gaseous ZrF4(py)⁻, doublet, anion of: tetrafluoro(pyridine)zirconium | ωB97X-D3(BJ) | largest ∠F–Zr–N: 121 deg